Simulation summary

Compound & Space group & System & Theory & Remark & Result \\
\hline
ε-iron monosilicide & P2$_{1}$3, no. 198 & copper-on-iron substitution, substitution level 1/16 & WC & - & calculated gap between the highest occupied and lowest unoccupied levels 0.000 eV \\
orthorhombic Mg$_{5}$Sb & Cmmm, no. 65 & - & HSE06 hybrid DFT & doubtful: it includes the strain energy of another functional's geometry & formation energy from the elements -0.12 eV atom⁻¹ \\
tetragonal MgMo$_{2}$Si$_{2}$ (100) surface & P4/mbm, no. 127 & d$_{slab}$ = 9.9 Å & r2SCAN meta-GGA & - & mean NN distance 2.490 angstrom; slab thickness between the outermost nuclei 8.493 angstrom; minimum distance between any two atoms 2.414 angstrom \\
Pd5Cd & C2/m & - & SevenNet-0 (machine-learned potential) & - & V/N 16.1 Å3/atom \\
trigonal GaAl$_{2}$N$_{2}$As & P3m1, no. 156 & neutral arsenic vacancy (site 1 of 2), pure-element reservoirs, 48-atom supercell & PET-OMat-S (machine-learned potential) & - & formation energy E$_{f}$ -1.00 eV \\
cubic Cs$_{2}$RbGaF$_{6}$ & Fm$\bar{3}$m, no. 225 & neutral antisite cesium on the rubidium sublattice, supercell of 40 atoms & r2SCAN meta-GGA & - & mean outward displacement of first-shell atoms from the defect site 0.034 angstrom; maximum host-atom displacement 0.034 angstrom \\
tetragonal FrK$_{2}$NbO$_{4}$ (100) surface & I$\bar{4}$2m, no. 121 & d$_{slab}$ = 9.7 Å & HISS & - & electron affinity χ 2.06 eV \\
rhombohedral SrIn$_{2}$P$_{2}$ & R$\bar{3}$m, no. 166 & tin-on-indium substitution, substitution level 1/14 & r2SCAN+D3(BJ)-ATM & doubtful & ΔE$_{sub}$ 1.29 eV \\
trigonal Al$_{3}$N$_{2}$As & P3m1, no. 156 & neutral aluminum vacancy (site 6 of 6), supercell of 36 atoms & r2SCAN meta-GGA & - & density of states N(E) averaged over approximately E$_{F}$ ± 0.4 eV 0.104 states/eV per atom \\
rhombohedral Cd$_{4}$S$_{3}$Te & R3m, no. 160 & - & HISS+SOC & - & calculated E$_{g}$ (direct) 0.661 eV \\
enargite-type copper(I) tetrathiophosphate & - & palladium-on-copper substitution (site 1 of 2), substitution level 1/12 & DFT-LDA & doubtful: the moment doesn't fit the electron count, so bands are partly filled on this k-mesh & total spin moment m$_{s}$ of the cell 0.727 Bohr magnetons; maximum site-projected spin moment 0.234 Bohr magnetons \\
hexagonal Mo$_{4}$GaGeC$_{2}$ & P$\bar{6}$m2, no. 187 & silicon-on-germanium substitution, substitution level 1/4 & HSE06 hybrid DFT & - & ΔE$_{sub}$ -0.22 eV \\
rhombohedral TaRu$_{3}$ (0001) surface & R$\bar{3}$m, no. 166 & d$_{slab}$ = 21.9 Å & HSE06 hybrid DFT & - & calculated energy gap 0.00 eV \\
tetragonal Sc$_{4}$Ge$_{2}$O & I4/mmm, no. 139 & indium-on-germanium substitution, substitution level 1/10 & DFT (PBEsol) & - & density of states N(E) averaged over approximately E$_{F}$ ± 0.4 eV 0.756 states/eV per atom \\
orthorhombic silver aluminium oxide & - & niobium-on-aluminum substitution, substitution level 1/8 & revTPSS & doubtful: it includes the strain energy of another functional's geometry & ΔE$_{sub}$ 2.03 eV \\
In3P2Sb & Cmc21 & - & PET-OMAD-S (machine-learned potential) & - & frequency of the lowest Γ-point optical mode (negative values denote imaginary frequencies) 16.55 cm⁻¹ \\
trigonal Ti$_{8}$Al$_{2}$C$_{3}$N$_{3}$ & P3m1, no. 156 & oxygen-on-nitrogen substitution (site 2 of 3), 11.1% O doping & HSE06 hybrid DFT & - & density of states N(E) averaged over approximately E$_{F}$ ± 0.4 eV 0.309 states/eV per atom \\
cubic MgRhNiIn & F$\bar{4}$3m, no. 216 & - & r2SCAN+rVV10 & - & density of states N(E) averaged over approximately E$_{F}$ ± 0.2 eV 0.533 states/eV per atom; ⟨v$_{F}$⟩ 4.592 10⁵ m/s \\
GaAlS2Se & Cm & (010) surface, 11.2 Å film & WC & - & calculated E$_{g}$ (direct) 1.895 eV \\
rhombohedral Pt$_{2}$NiCu$_{5}$ & R3m, no. 160 & - & PBEsol+DMFT & - & largest persistent d-electron local moment in the paramagnet 0.480 Bohr magnetons; largest unscreened (instantaneous) d-shell local moment 1.047 Bohr magnetons; effective mass enhancement 1.725 \\
monoclinic Ga$_{5}$AlAs$_{2}$Sb$_{4}$ & Pm, no. 6 & - & DFT (PBEsol) & - & calculated gap between the highest occupied and lowest unoccupied levels 0.000 eV \\
ZrTaC2 & C2/m & (010) surface, 8.0 Å film & BLYP & - & work function φ 2.94 eV \\
cubic MgScIrNi & F$\bar{4}$3m, no. 216 & platinum-on-iridium substitution, substitution level 1/8 & PET-OMat-S (machine-learned potential) & - & ΔE$_{sub}$ -0.72 eV \\
Ni2Sn3 & - & (0001) film, about 12 Å thick, with Al for the outermost Sn & MGGAC & doubtful & density of states N(E) averaged over approximately E$_{F}$ ± 0.2 eV 0.440 states/eV per atom \\
monoclinic Cd$_{4}$S$_{3}$Se & C2/m, no. 12 & chlorine-on-sulfur substitution (site 2 of 2), substitution level 1/12 & HSE06 hybrid DFT & - & calculated largest energy gap near the Fermi level 0.772 eV; calculated gap between the highest occupied and lowest unoccupied levels 0.000 eV \\
tetragonal Ba$_{2}$CuWO$_{6}$ & I4/mmm, no. 139 & neutral barium vacancy, supercell of 30 atoms & r2SCAN meta-GGA & - & mean outward displacement of first-shell atoms from the defect site -0.009 angstrom; maximum host-atom displacement 0.340 angstrom \\
tetragonal Pt$_{10}$CdSbSi$_{2}$ & I4/mmm, no. 139 & - & DFT (PBEsol) & - & density of states N(E) averaged over approximately E$_{F}$ ± 0.4 eV 0.319 states/eV per atom; shear modulus (VRH average) 75.61 GPa; VRH Young's modulus 204.1 GPa; maximum zone-centre phonon frequency ω$_{max}$ of the modelled cell 380.3 cm⁻¹; enthalpy of mixing ΔH$_{mix}$ from the P4/mmm end members Pt$_{5}$CdSi and Pt$_{5}$SbSi -43.00 meV per atom; Poisson's ratio from the Hill-averaged bulk and shear moduli 0.349 \\
tetragonal PtRhNiAl$_{3}$ & I4/mmm, no. 139 & - & HSE12s & - & V/N 13.0 Å3/atom \\
trigonal SrMn$_{2}$F$_{6}$ (10$\bar{1}$1) surface & P$\bar{3}$1m, no. 162 & d$_{slab}$ = 14.0 Å & PET-OMat-S (machine-learned potential) & - & γ$_{surf}$ 0.42 J/m2 \\
tetragonal CeCuOTe (101) surface & P4/nmm, no. 129 & d$_{slab}$ = 11.1 Å & optPBE-vdW & - & calculated energy gap 0.00 eV \\
hexagonal TaNb$_{2}$VN$_{4}$ (11$\bar{2}$0) surface & P$\bar{6}$m2, no. 187 & d$_{slab}$ = 5.8 Å & r2SCAN meta-GGA & doubtful & work function φ 4.05 eV \\
tetragonal Ba$_{2}$Au$_{3}$Sn$_{4}$Bi & P$\bar{4}$m2, no. 115 & - & r2SCAN meta-GGA & - & density of states N(E) averaged over approximately E$_{F}$ ± 0.4 eV 0.355 states/eV per atom \\